Computed values

The initial uptake of dicarbonyl(cyclopentadienyl)cobalt with no inhibitor on bare W(110) surface relative to amorphous SiO2 with 4.1 OH nm⁻² (precursor supplied at 10 Pa) was studied in transition-state theory on r²SCAN+rVV10 (no better than guessing on published processes) (remark: this method missed its lab check on sticking probabilities; first steps on ideal surfaces, not a film's selectivity; one patch of a glass that a learned potential made; the slab has a lower form; this approach missed its lab check on selectivity; uptake on SiO2 may be too low; uptake on W(110) may be too high), where its base-10 logarithm of the uptake rate on W(110) relative to SiO2 at 150 °C equals 17.9, its base-10 logarithm of the uptake rate on W(110) relative to SiO2 at 250 °C equals 15.4 and its base-10 logarithm of the uptake rate on W(110) relative to SiO2 at 350 °C equals 13.6.